Crystal & Case & Method & Remark & Result \\
\hline
rhombohedral AlLaO$_{3}$ & migration of the W interstitial, q=+2, unpaired electrons: 2 & DFT-r2SCAN & If the spin changes on the way, to 0 unpaired electrons, the barrier in r2SCAN could be as low as 1.05 eV, or lower if opposite spins part; If the spin changes on the way, to 0 unpaired electrons, the barrier in HSE06 could be as low as 1.02 eV, or lower if opposite spins part; this method missed its lab check & migration energy along the [1 2 $\bar{1}$] direction 1.50 eV \\
zinc-blende GaAs & migration of the Ca interstitial, q=+2 & RPA+ on r2SCAN's orbitals & - & barrier to long-range migration in 3D 1.53 eV \\